When PF3 (No. 40) (+1.5% biaxial strain in the (100) plane) is calculated with LC-ωPBE, the theoretical smallest direct gap is 13.43 eV.

When InAlW2O8 (No. 164) is calculated with HSE06, the cell volume per atom is 17.0 Å³ per atom.

We ran mBEEF on HfTiSi (No. 129) and found that its theoretical band gap is 0.00 eV.

When GaAl3N2P2 (P3m1) (+1.5% biaxial strain in the (11-20) plane) is calculated with PBEsol, the total energy per atom referenced to zero strain is 4.593 meV per atom and the mean in-plane stress (negative in compression) is 3.014 GPa.

We ran PBEsol on Fe5Ge (No. 164) (+1% biaxial strain in the (11-20) plane) and found that its cell volume per atom is 11.3 Å³ per atom.

We ran r²SCAN on YFeGa (No. 129) (remark: doubtful: two programs disagree under PBEsol) and found that its optical constant k at λ = 589 nm is 2.686.

When MnCoB2 (No. 26) is calculated with PBEsol, the density ρ is 7.199 g/cm³, the mean nearest-neighbour distance is 1.955 Å, the unit-cell parameter a is 2.998 Å, the b lattice parameter is 3.952 Å, the c lattice constant is 5.276 Å and the mean distance d_avg of the 7 nearest atoms from the Mn site is 2.129 Å.

We ran HSE06 on Ti2Ir3CuSi4 (No. 115) (remark: without LO-TO splitting) and found that its top zone-centre optical mode is 452 cm^-1.

When Ti5Mo4Ni (No. 123) is calculated with HISS, the theoretical band gap is 0.00 eV.

When Hf3Pd2Al3 (No. 189) is calculated with rev-vdW-DF2, the N(E) within ~0.2 eV of E_F is 0.574 states/eV per atom.

When Co2SiGe (Cm) (-1.6% uniaxial strain along [001]) is calculated with r²SCAN, the cell volume per atom is 12.1 Å³ per atom.

We ran PBEsol on Ta3Ir4Ag (P4/mmm) and found that its N(E) within ~0.2 eV of E_F is 0.886 states/eV per atom.

When Co3Cu (No. 194) is calculated with PET-OMat-S (machine-learned potential), the bulk modulus is 191 GPa.

We ran WC on In2Ga2BAs5 (No. 160) (-4.5% biaxial strain in the (0001) plane) and found that its N(E) within ~0.2 eV of E_F is 0.062 states/eV per atom.

We ran PBEsol+DMFT on Mn4VFeSi2N2 (I422) and found that its theoretical band gap is 0.00 eV.

When Sn3HfS3Se5 (No. 156) (-1% biaxial strain in the (0001) plane) is calculated with rev-vdW-DF2, the strong optical absorption onset E_onset at 10 μm⁻¹ is 1.692 eV, the reflectivity at 589 nm is 39.91 %, the optical constant n at 589 nm is 4.093, the optical constant k at λ = 589 nm is 1.143, the optical constant n at 193 nm is 1.467 and the optical constant k at λ = 193 nm is 2.486.

When KInBiH (No. 156) is calculated with HSE06, the theoretical smallest direct gap is 0.584 eV.

When Ir7Sn (No. 225) is calculated with PET-OMAD-S (machine-learned potential), the lowest zone-centre optic mode frequency (negative when imaginary) is 94.07 cm^-1.

We ran r²SCAN on Pb4SSe2Te (No. 22) and found that its d_max from S to its first coordination shell is 3.122 Å.

When SrGa2O4 (No. 62) (on the lattice of CaGa2O4) is calculated with r²SCAN, the average electron effective mass is 0.32 mₑ.

We ran PBEsol on H-type La2Si2O7 (No. 2) (-0.8% uniaxial strain along [010]) (remark: without LO-TO splitting) and found that its top zone-centre optical mode is 1008 cm^-1.

When CS14 (No. 166) (at 1.5 GPa) is calculated with HSE06+D3, the theoretical band gap is 3.50 eV.

We ran HSE06 on Hf2NbMo3 (No. 166) (+1% biaxial strain in the (0001) plane) and found that its cell volume per atom is 18.4 Å³ per atom.

When TaFeCo4 (No. 216) is calculated with SCAN+rVV10 (remark: doubtful: it includes the strain energy of another functional's geometry), the heat of formation is -0.09 eV per atom.

We ran PBEsol on FeCo3Al2 (P4/mmm) (+1% uniaxial strain along [001]) and found that its cell volume per atom is 11.3 Å³ per atom.

We ran HSE12s on GaNi2Al (No. 225) and found that its theoretical band gap is 0.00 eV.

We ran PBEsol on Na4UO5 (I4/m) (+1.5% uniaxial strain along [001]) and found that its static dielectric constant ε_0 is 11.9.

We ran MACE-MPA-0 (machine-learned potential) on C15 ZrCr2 (Fd-3m) and found that its bulk modulus is 189 GPa. Experimentally, ZrCr2 (Fd-3m) has a bulk modulus of 162 GPa (C15).

When PtNiCu2Al6 (No. 156) is calculated with WC, the theoretical band gap is 0.00 eV.

When C7H7ClN2S (No. 2) (at 2 GPa) is calculated with r2SCAN+D4, the theoretical band gap is 3.55 eV.

We ran HSE06+D3 on Sb2AsS2 (No. 12) and found that its theoretical smallest direct gap is 0.824 eV.

We ran PBEsol on La4Ni3PtO10 (No. 2) (-2% biaxial strain in the (001) plane) (remark: doubtful) and found that its total energy per atom referenced to zero strain is 10.09 meV per atom and its mean in-plane stress (negative in compression) is -6.213 GPa.